O substituting for N (site 1 of 4) in Ge3Si3N8 (space group C2) (6.25% O) was studied in GGA-PBE, where its a-axis lattice constant equals 9.460 Å, its b-axis lattice constant equals 6.678 Å, its c-axis lattice parameter equals 6.694 Å, its ⟨d⟩ from the doped site to its 3 NNs equals 1.949 Å and its relative change in volume per atom equals 1.837 %.

GeSn₂N₄ (space group P2₁/m) was studied in HSEsol, where its calculated Eg equals 1.84 eV.

Within PW91, L11 PtCu (remark: doubtful: it includes the strain energy of another functional's geometry) is found to have an enthalpy of formation of -0.17 eV/atom.

In experiments on ZnO (P63mc), the electron affinity is 4.5 eV. The (1 1 0) face of B3 zinc oxide (film thickness 6.4 Å) was studied in HSE06@PBE, where its CBM depth below vacuum equals 4.42 eV.

The neutral Va_{In} defect in zinc-blende indium antimonide (indium-rich, 32 atoms/cell) was studied in PET-OMat-S (machine-learned potential), where its ΔEf equals 2.15 eV.

Zr₃Ti₁₀Mo₂N₁₅ (space group P1) (small pair separation) was studied in PET-MAD-S 1.6 (machine-learned potential), where its E_int of the pair (< 0 for attraction) equals 0.074 eV.

Within RPBE, the (100) surface of FeNiB2 (space group Pmn21) (4.6 Å film) (remark: doubtful) is found to have a mean density of states in a window of roughly ±0.2 eV centred on EF of 0.513 states/eV per atom.

Within GGA-PBEsol, the (100) surface of HfO2 (space group P42/nmc) (8.9 Å film) is found to have an average nearest-neighbor distance of 2.058 Å, a z_max − z_min of the slab's atomic positions of 7.281 Å and a minimum atomic pair distance r_min of 2.012 Å.

Within r²SCAN, the Ti_{Ta} defect in TaWMo (space group I4mm) (1-in-9 replacement) is found to have an a-axis lattice constant of 3.189 Å, a c-axis lattice parameter of 9.646 Å, a ⟨d⟩ from the doped site to its 14 NNs of 2.956 Å and a relative change in volume per atom of -0.445 %.

The neutral S_{Te} defect (site 2 of 3) in Mg₂Zn₄S₃Te₃ (space group P3m1) (36-site supercell, all Δμ = 0 relative to the elemental phases) was studied in GGA-PBEsol, where its ΔEf equals -0.90 eV.

L10 PtNi (space group P4/mmm) was studied in GGA-PBEsol, where its a-axis lattice constant equals 2.680 Å, its c-axis lattice parameter equals 3.546 Å, its ρ equals 16.54 g/cc, its average nearest-neighbor distance equals 2.595 Å and its minimum atomic pair distance r_min equals 2.595 Å.

Within LAK, the (0 0 1) face of wolframite-type nickel tungstate (film thickness 7.4 Å) is found to have an ionisation energy of 7.94 eV.

A sheet of CdHgBr4 (space group C2/m) (2 layers) was studied in HSE06@PBE, where its ionisation energy equals 7.74 eV.

Within optB88-vdW, the (0 0 1) face of hydrophilite (calcium chloride) (film thickness 6.2 Å) is found to have an ionisation energy of 6.48 eV.

Measurements on SnO (P4/nmm) find a band gap of 0.7 eV (indirect, optical absorption). tin monoxide (space group Pmn2₁) was studied in r2SCAN+D3(BJ), where its calculated Eg equals 1.58 eV.

A neutral Bi vacancy (site 2 of 3) in nevskite (BiSe) (space group P-3m1) (36-atom cell, Bi-rich) was studied in optB88-vdW (remark: doubtful: it includes the strain energy of another functional's geometry), where its ΔEf equals 1.24 eV.

Within PBE+D3(BJ), the Ti_{Zr} defect in zirconium trichloride (space group P6₃/mcm) (16.7% Ti-doped) is found to have an a-axis lattice constant of 6.318 Å, a c-axis lattice parameter of 5.970 Å, a ⟨d⟩ from the doped site to its 6 NNs of 2.461 Å and a relative change in volume per atom of -1.030 %.

Within PET-OMat-S (machine-learned potential), WSiC₂ (space group P-4m2) (remark: doubtful: the cell and its end members may not have kept one structure) is found to have a formation energy referenced to the F-43m phases of SiC and WC of 284.8 meV per atom.

SiGe3 (space group P-4m2) was studied in GFN1-xTB (tight binding), where its volume per atom equals 23.7 Å3/atom.

In the lab, bulk Cr (bcc, Im-3m) shows a band gap of 0 eV (a metal, no gap). Within AM05, the (1 1 1) face of chromium (space group Im-3m) (film thickness 7.3 Å) is found to have a calculated Eg of 0.00 eV.

As measured, SnO2 (P42/mnm) has an ionisation energy of 7.9 eV. Within PBE+D3(BJ), the (110) surface of SnO2 (space group I-42d) (10.3 Å film) is found to have an ionisation energy of 7.80 eV.

Within SCAN, the (001) surface of BaTeO3 (space group P21/m) (20.3 Å film) is found to have an ionisation energy of 5.30 eV.

Within GGA-PBEsol, a neutral Mo vacancy (6-fold site) in Hf2Mo2C3 (space group R3m) (28-atom cell, from the pure elements) is found to have a ΔEf of 5.29 eV.

Within CHGNet 0.3.0 (machine-learned potential), a sheet of Ga6TeSe5 (remark: doubtful: the cell and its end members may not have kept one structure) is found to have an E_mix (reference: GaSe and GaTe sheets of the same type) of 6.146 meV per atom.